{"compound": "CuGa0.367Sc0.633O2", "space_group": "R-3m, #166", "system": "disordered solid solution", "method": "DFT-r2SCAN", "mean nearest-neighbor Sc–O bond distance [Å]": 2.11, "mean nearest-neighbor Ga–O bond distance [Å]": 2.01}